According to r2SCAN+rVV10, the reaction Ru(EtCp)2 → C14H17Ru* + H* (by C-H scission; Ru(EtCp)2 = bis(ethylcyclopentadienyl)ruthenium) at a full inhibitor layer of HCOOH (bound by HCOOH → CHO2* + ½ H2; 6.7 per nm²) on bare Cu(111) surface (1.48 nm² cell) (remark: an unconfirmed saddle; the inhibitors move aside, over an unknown barrier) has a net Bader charge of the reacting Cu atom at the TS of 0.20 e, a net Bader charge of the reacting C atom at the TS of -0.17 e and a net Bader charge of the reacting H atom at the TS of -0.13 e.